First-principles data

With ωB97X-D3(BJ), we obtain for gaseous WOBr4 (name: tetrabromooxotungsten) a W partial atomic charge (Hirshfeld) of 0.59 e, an O partial atomic charge (Hirshfeld) of -0.22 e and a Hirshfeld charge q(Br) per atom of -0.09 e.
With one-shot HSE06 on r2SCAN+rVV10 orbitals and geometries, we obtain for a (100)-cut slab of B1-ZnO (Fm-3m) with 5 cationic layers and vacuum on both sides (uncovered surfaces) (remark: this method missed its lab check; the k-mesh can miss a band edge) an ionisation potential from the bulk valence band maximum averaged over the two faces of 6.30 eV.
With scalar-relativistic r2SCAN, we obtain for an isolated pair of neutral Nb and La atoms (lowest electronic state found, head-on collision, by centre-of-mass energy) (remark: not checked against measurements; r2SCAN's free La atom has a configuration that isn't the lowest in CCSD(T)) a minimum interatomic separation R_min in a collision at 1 eV of 1.864 Å, a minimum interatomic separation R_min in a collision at 3 eV of 1.800 Å, a minimum interatomic separation R_min in a collision at 10 eV of 1.664 Å, a minimum interatomic separation R_min in a collision at 30 eV of 1.477 Å and a minimum interatomic separation R_min in a collision at 100 eV of 1.220 Å.
With transition-state theory on HSE06-D3(BJ)//r2SCAN+rVV10, we obtain for the reaction O-H* + Ru(EtCp)2 → O-Ru(EtCp)* + EtCpH (Ru(EtCp)2 = bis(ethylcyclopentadienyl)ruthenium) at a full inhibitor layer of butyltrihydroxysilane (bound by Si(nBu)(OH)3 → SiC4H11O3* + H*; 2.8 per nm²) on methylated amorphous SiO2 (a model of SiOCH), with 2.8 Si-CH3 and 1.4 OH per nm² (1.45 nm² cell, gas at 10 Pa) (remark: not checked against measurements; a higher saddle may lie on the way; a lower path may exist; one patch of a glass that a learned potential made; the slab may have a lower form; with estimated vibrations) a log10 of the net rate per site in s⁻¹ at 150 °C, ignoring competing reactions of -42.7, a log10 of the net rate per site in s⁻¹ at 250 °C, ignoring competing reactions of -34.8 and a log10 of the net rate per site in s⁻¹ at 350 °C, ignoring competing reactions of -29.4.
With DFT-HSE06, we obtain for an O vacancy near the interface of amorphous Al2O3 on β-Ga2O3(-201) (6.0 Å into the β-Ga2O3 from interface 2, at a site bonded to 4 Ga) (remark: one site in one model; this method missed its lab check) an ε(+2/0) − E_VBM(β-Ga₂O₃) of 3.44 eV, a transition level below conduction band of β-Ga2O3 (+2/0) of 0.75 eV, a trap energy ET − EV for the +2/0 transition, with respect to the a-Al₂O₃ valence band of 2.75 eV and a CTL (+2/0) depth below the a-Al₂O₃ CBM of 2.69 eV.
Calculations on a Ga atom (neighbours O at 1.78, 1.87, 1.87 and 1.90 Å; nearest metal Ga at 2.81 Å) in amorphous mixed oxide of indium, gallium and zinc in the atomic proportions 1:1:2 (defect-free, melt-quenched sample 1) with DFT-r2SCAN (remark: not checked against measurements; a learned potential made the glass) yield an initial-state contribution to the Ga 1s binding energy shift from the average over Ga atoms in the defect-free film of -0.01 eV.
With DFT-HSE06, we obtain for substitutional Si on the Y site (Si(Y)) in cubic Y₂O₃ (lowest formation energy configuration for each q) (remark: the supercell may bias an open shell's anisotropy; not checked against measurements) a formation energy change ΔE_form at the VBM for defect charge +2 and a -1.5% hydrostatic change in cell volume of -136 meV, a formation energy change ΔE_form at the VBM for defect charge +2 and a +1.5% hydrostatic change in cell volume of 118 meV, a formation energy relative to the unstrained crystal at -2% biaxial strain in the (001) plane, most stable orientation, defect charge +2, Fermi energy at the valence band edge of -252 meV, a formation energy relative to the unstrained crystal at +2% biaxial strain in the (001) plane, most stable orientation, defect charge +2, Fermi energy at the valence band edge of 155 meV, a formation energy at -1% strain under [110] uniaxial stress relative to the unstrained crystal, charge state +2, energetically most favourable orientation, Fermi level at the valence band maximum of -72 meV and a formation energy at +1% strain under [110] uniaxial stress relative to the unstrained crystal, charge state +2, energetically most favourable orientation, Fermi level at the valence band maximum of 25 meV.
With DFT-r2SCAN, we obtain for 4H-SiC (P63mc) doped with germanium to 1.3×10²¹ cm⁻³ (2.78% of the carbon sites) (ordered array of neutral impurities on quasi-cubic (k) sites, 4 nearest-neighbor Si, pure host's r2SCAN lattice, local symmetry 3m, spin-orbit coupling neglected) (remark: not checked against measurements; another form is close in energy, and other methods may prefer it; the valence band edge is ill-defined) a theoretical mean energy of the Ge p level in the gap (above the valence band edge) of 0.20 eV, a theoretical bottom of the Ge p level in the gap (above the valence band edge) of -0.44 eV, a theoretical top of the Ge p level in the gap (above the valence band edge) of 0.68 eV, an electron occupancy of the Ge p-derived defect level in the gap of 100 % and a share on Ge of the Ge p level in the gap of 27 %.